Simulation summary

Compound  Space group  Case  measured  Functional  Remark  Result
monoclinic AuAg2Sn4  C2/m  +3% biaxial strain in the (001) plane, other dimensions held  -  vdW-DF2  -  density of states within about 0.2 eV of the Fermi energy 0.427 states/eV per atom
tetragonal BaCdAsF  P4/nmm  -  -  r2SCAN  -  lowest optical-branch frequency at the BZ center (negative for an imaginary mode) 56.63 cm⁻¹
Co2AgCu3Al2  R3m  -  -  LDA  doubtful: it includes the strain energy of another functional's geometry  formation energy from the elements -0.1 eV per atom
hexagonal Bi2Si3O9  P6_3/m  -2.4% uniaxial strain along [1-100]  -  r2SCAN  -  hole eff. mass (directional harmonic avg.) 1.908 m0; total energy per atom referenced to zero strain 3.513 meV per atom; uniaxial stress σ (positive in tension) -3.227 GPa
cubic NdNiBi  F-43m  -  -  PBEsol+SOC  -  density of states within about 0.2 eV of the Fermi energy 1.863 states/eV per atom; max. atomic spin moment m_s 2.924 Bohr magnetons; maximum magnitude of the site-projected orbital moment 2.584 Bohr magnetons
orthorhombic NiOBr  Pmmn  -  -  rVV10  -  lowest optical-branch frequency at the BZ center (negative for an imaginary mode) 60.34 cm⁻¹
tetragonal CdPb4S5  I4/mmm  -  -  MACE-MPA-0 (machine-learned potential)  -  Voigt–Reuss–Hill shear modulus 20.38 GPa; VRH Young's modulus 52.26 GPa; C11 71.47 GPa; C12 39.38 GPa; C13 12.63 GPa; C33 87.92 GPa
tetragonal RhNiCu3Al5  P4mm  +2% biaxial strain in the (100) plane, other dimensions held  -  HSEsol  -  density of states within about 0.2 eV of the Fermi energy 0.236 states/eV per atom; total energy per atom referenced to zero strain 9.174 meV per atom; ⟨σ_∥⟩ (tension positive) 5.675 GPa
CrP  I41md  on the lattice of VP  -  r2SCAN  -  average nearest-neighbor distance 2.354 angstrom; ⟨d⟩ from the Cr site to its 6 NNs 2.389 angstrom
higher manganese silicide Mn4Si7  -  +0.8% uniaxial strain along [001]  -  r2SCAN  without LO-TO splitting  ω_max(Γ) 546 cm⁻¹
monoclinic Ga2Y3N5  C2/m  -  -  HSE06  -  calculated energy band gap 2.3 eV
Cu2ZnSiS4  Pc  -1.5% uniaxial strain along [100], other dimensions held  unstrained Cu2ZnSiS4 (orthorhombic wurtz-stannite, Pmn21): optical gap 3.25 eV (optical band edge)  PBEsol  -  calculated energy band gap 1.8 eV